First-principles data

When La2ZrS5 (Pnma, orthorhombic) is calculated with r²SCAN, the elastic stiffness constant C44 is 55.4 GPa, the elastic stiffness constant C55 is 29.9 GPa and the elastic stiffness constant C66 is 51.3 GPa.

We ran r²SCAN on Ti2VGa (P4/mmm, tetragonal) and found that its elastic stiffness constant C11 is 152 GPa, its elastic stiffness constant C12 is 118 GPa, its elastic stiffness constant C13 is 117 GPa, its elastic stiffness constant C33 is 157 GPa, its elastic stiffness constant C44 is 75.1 GPa and its elastic stiffness constant C66 is 89.2 GPa.

When Zr6ZnIn (P4/mmm, tetragonal) is calculated with r²SCAN, the elastic stiffness constant C11 is 145 GPa, the elastic stiffness constant C12 is 75.6 GPa, the elastic stiffness constant C13 is 75.2 GPa, the elastic stiffness constant C33 is 144 GPa, the elastic stiffness constant C44 is 66.0 GPa and the elastic stiffness constant C66 is 67.9 GPa.

When MnCu4Zn5 (P4/mmm, tetragonal) is calculated with r²SCAN, the elastic stiffness constant C11 is 149 GPa, the elastic stiffness constant C12 is 103 GPa, the elastic stiffness constant C13 is 118 GPa, the elastic stiffness constant C33 is 135 GPa, the elastic stiffness constant C44 is 96.7 GPa and the elastic stiffness constant C66 is 85.5 GPa.

When SbOCl (P21/c) is calculated with r²SCAN, the elastic stiffness constant C11 is 43.4 GPa, the elastic stiffness constant C12 is 7.9 GPa, the elastic stiffness constant C13 is 7.0 GPa, the elastic stiffness constant C22 is 19.7 GPa, the elastic stiffness constant C23 is 13.9 GPa and the elastic stiffness constant C33 is 32.8 GPa.

When Cs3TeSe (P-6, hexagonal) is calculated with r2SCAN+rVV10, the elastic stiffness constant C11 is 20.7 GPa, the elastic stiffness constant C12 is 11.4 GPa, the elastic stiffness constant C13 is 10.9 GPa, the elastic stiffness constant C33 is 21.9 GPa and the elastic stiffness constant C44 is 8.7 GPa.

When FeTi6N4 (Cmcm, orthorhombic) is calculated with r²SCAN, the elastic stiffness constant C44 is 143 GPa, the elastic stiffness constant C55 is 161 GPa and the elastic stiffness constant C66 is 167 GPa.

When YbGaGe (P6_3/mmc, hexagonal) is calculated with r²SCAN, the elastic stiffness constant C11 is 131 GPa, the elastic stiffness constant C12 is 47.3 GPa, the elastic stiffness constant C13 is 45.5 GPa, the elastic stiffness constant C33 is 56.1 GPa and the elastic stiffness constant C44 is 52.4 GPa.

When Co2(TeO3)Cl2 (P2_1/m, monoclinic) is calculated with r2SCAN+U+rVV10, the elastic stiffness constant C46 is -0.3 GPa.

We ran r2SCAN+U on NdMn2O5 (Pbam, orthorhombic) and found that its elastic stiffness constant C44 is 93.3 GPa, its elastic stiffness constant C55 is 74.2 GPa and its elastic stiffness constant C66 is 75.2 GPa.

When paraelectric SbSI (Pnma) is calculated with r2SCAN+rVV10, the elastic stiffness constant C11 is 32.1 GPa, the elastic stiffness constant C12 is 10.9 GPa, the elastic stiffness constant C13 is 9.6 GPa, the elastic stiffness constant C22 is 64.8 GPa, the elastic stiffness constant C23 is 17.1 GPa and the elastic stiffness constant C33 is 33.4 GPa.

When LaCrO4F (C2/m, monoclinic) is calculated with r²SCAN, the elastic stiffness constant C11 is 83.9 GPa, the elastic stiffness constant C12 is 22.7 GPa, the elastic stiffness constant C13 is 43.7 GPa, the elastic stiffness constant C22 is 142 GPa, the elastic stiffness constant C23 is 25.9 GPa and the elastic stiffness constant C33 is 108 GPa.

We ran r²SCAN on Zn2Ga5Al4 (P-1, triclinic) and found that its elastic stiffness constant C24 is -0.3 GPa, its elastic stiffness constant C25 is 1.8 GPa, its elastic stiffness constant C26 is -1.4 GPa, its elastic stiffness constant C34 is -1.4 GPa, its elastic stiffness constant C35 is 0.8 GPa and its elastic stiffness constant C36 is -1.4 GPa.

When C14H11N3S2 (P-1) is calculated with r2SCAN+rVV10, the elastic stiffness constant C11 is 20.5 GPa, the elastic stiffness constant C12 is 9.6 GPa, the elastic stiffness constant C13 is 3.0 GPa, the elastic stiffness constant C22 is 34.2 GPa, the elastic stiffness constant C23 is 8.4 GPa and the elastic stiffness constant C33 is 48.9 GPa.

When Ti2Ta2Nb5 (P-1, triclinic) is calculated with r²SCAN, the elastic stiffness constant C45 is 4.9 GPa, the elastic stiffness constant C46 is -5.2 GPa and the elastic stiffness constant C56 is 0.9 GPa.

We ran r²SCAN on CsCr5S8 (C2/m, monoclinic) and found that its elastic stiffness constant C46 is 8.9 GPa.

We ran r²SCAN on Ti5Co4Au (P4/mmm, tetragonal) and found that its elastic stiffness constant C11 is 248 GPa, its elastic stiffness constant C12 is 90.7 GPa, its elastic stiffness constant C13 is 126 GPa, its elastic stiffness constant C33 is 235 GPa, its elastic stiffness constant C44 is 80.9 GPa and its elastic stiffness constant C66 is 75.9 GPa.

We ran r²SCAN on La2AgAu (Pmc2_1, orthorhombic) and found that its elastic stiffness constant C44 is 12.1 GPa, its elastic stiffness constant C55 is 22.5 GPa and its elastic stiffness constant C66 is 20.6 GPa.

We ran r²SCAN on Sr3Al4Sn2 (P-62m, hexagonal) and found that its elastic stiffness constant C11 is 71.5 GPa, its elastic stiffness constant C12 is 27.1 GPa, its elastic stiffness constant C13 is 35.2 GPa, its elastic stiffness constant C33 is 71.4 GPa and its elastic stiffness constant C44 is 34.9 GPa.

We ran r2SCAN+U on CeMoO4Br (Pc, monoclinic) and found that its elastic stiffness constant C11 is 137 GPa, its elastic stiffness constant C12 is 30.4 GPa, its elastic stiffness constant C13 is 48.9 GPa, its elastic stiffness constant C22 is 105 GPa, its elastic stiffness constant C23 is 62.9 GPa and its elastic stiffness constant C33 is 124 GPa.

We ran r2SCAN+U on Li2UBr6 (C2/m) and found that its elastic stiffness constant C46 is -0.4 GPa.

We ran r²SCAN on Ta2SiC (P6_3/mmc, hexagonal) and found that its elastic stiffness constant C11 is 326 GPa, its elastic stiffness constant C12 is 162 GPa, its elastic stiffness constant C13 is 197 GPa, its elastic stiffness constant C33 is 386 GPa and its elastic stiffness constant C44 is 215 GPa.

We ran r²SCAN on Li4RuH6 (R-3c) and found that its elastic stiffness constant C11 is 79.9 GPa, its elastic stiffness constant C12 is 15.8 GPa, its elastic stiffness constant C13 is -4.3 GPa, its elastic stiffness constant C33 is 87.3 GPa, its elastic stiffness constant C44 is 17.1 GPa and its elastic stiffness constant C14 is -2.0 GPa.

We ran r2SCAN+rVV10 on CdZn2PBr3 (Pm, monoclinic) and found that its elastic stiffness constant C46 is -1.5 GPa.

We ran r²SCAN on β-OsP4 (P-1, triclinic) and found that its elastic stiffness constant C44 is 158 GPa, its elastic stiffness constant C55 is 158 GPa, its elastic stiffness constant C66 is 153 GPa, its elastic stiffness constant C14 is -8.4 GPa, its elastic stiffness constant C15 is -0.7 GPa and its elastic stiffness constant C16 is 1.0 GPa.

We ran r²SCAN on CaPdZn4 (F-43m, cubic) and found that its elastic stiffness constant C11 is 159 GPa, its elastic stiffness constant C12 is 55.9 GPa and its elastic stiffness constant C44 is 49.2 GPa.

We ran r²SCAN on LaNiAu (C2/m, monoclinic) and found that its elastic stiffness constant C44 is 28.9 GPa, its elastic stiffness constant C55 is 6.7 GPa, its elastic stiffness constant C66 is 15.5 GPa, its elastic stiffness constant C15 is 12.6 GPa, its elastic stiffness constant C25 is 9.9 GPa and its elastic stiffness constant C35 is -4.7 GPa.

When Ag7Zn2 (P-62m, hexagonal) is calculated with r²SCAN, the elastic stiffness constant C11 is 155 GPa, the elastic stiffness constant C12 is 83.5 GPa, the elastic stiffness constant C13 is 75.0 GPa, the elastic stiffness constant C33 is 151 GPa and the elastic stiffness constant C44 is 19.4 GPa.

We ran r²SCAN on Ti4GaSn (P-6m2, hexagonal) and found that its elastic stiffness constant C11 is 227 GPa, its elastic stiffness constant C12 is 101 GPa, its elastic stiffness constant C13 is 41.8 GPa, its elastic stiffness constant C33 is 255 GPa and its elastic stiffness constant C44 is 59.7 GPa.

When Pd8Cu2Ge (C2/m, monoclinic) is calculated with r²SCAN, the elastic stiffness constant C44 is 68.8 GPa, the elastic stiffness constant C55 is 26.7 GPa, the elastic stiffness constant C66 is 60.4 GPa, the elastic stiffness constant C15 is -28.3 GPa, the elastic stiffness constant C25 is -5.6 GPa and the elastic stiffness constant C35 is 22.3 GPa.

When GaSe2 (P-1, triclinic) is calculated with r2SCAN+rVV10, the elastic stiffness constant C24 is 13.4 GPa, the elastic stiffness constant C25 is 5.3 GPa, the elastic stiffness constant C26 is 8.2 GPa, the elastic stiffness constant C34 is 15.7 GPa, the elastic stiffness constant C35 is 15.6 GPa and the elastic stiffness constant C36 is 2.0 GPa.

We ran r²SCAN on BaLaNi2 (Amm2, orthorhombic) and found that its elastic stiffness constant C44 is 12.5 GPa, its elastic stiffness constant C55 is 12.4 GPa and its elastic stiffness constant C66 is 9.7 GPa.